Formula & Space group & Functional & ΔH$_{mix}$ from the Im-3m end members Nb and W [meV/atom] & Poisson's ratio (Voigt–Reuss–Hill average) & Longitudinal wave velocity of the polycrystalline aggregate [km/s] & Polycrystalline transverse sound velocity [km/s] & Debye temperature from elastic constants [K] \\
\hline
Nb$_{3}$W$_{5}$ & Im-3m, No. 229 & MACE-MPA-0 (machine-learned potential) & -50.99 & 0.339 & 5.497 & 2.714 & 354.4 \\